Crystal  Case  Functional  Remark  Result
HfO₂ (amorphous, 6.7 surface F per nm²)  surface Hf atom (bonded to 5 F and O; 1.8 Å below the surface's top heavy atom)  PBEsol ΔSCF on r2SCAN+rVV10 geometries  its lab check passed, but had no case like this; one small patch, and a learned potential made the glass; the surface is metastable, as it has a lower form; its calibration, in a metal, may not carry over; less sure for a transition metal in a compound  Hf 4f7/2 core-electron binding energy (CEBE) relative to vacuum after calibration to a single measured line 23.01 eV
oxidation of the Si–Sn bond in the SiGeSn cluster model SiF₃-SnH₃ by H₂O₂ in aqueous solution  extra explicit H2O: 3, etchant: 1 mol/L, reaction type: multistep oxidation  LC-ωPBE-D3(BJ)/SMD//B3LYP-D4  this method missed its lab check; the change with temperature is unreliable  log10 of the reaction rate per bond in 1/s from the Eyring equation at 80 °C with 1 M etchant -0.1